Calculated properties

Task: estimate the r2SCAN+SOC result for NbPt8 (space group I4/mmm) (remark: doubtful: it includes the strain energy of another functional's geometry).
Answer: formation energy per atom -0.38 eV atom⁻¹

Q: What does HSEsol give for Hf2Te3 (space group R-3)?
A: The density of electronic states g(E) within roughly 0.4 eV on either side of the Fermi level is 0.363 states/eV per atom.